First-principles data

formula	space group	functional	E_surf [J/m^2]
tantalum(II) oxide (210)	#221	DFT (PBEsol)	2.4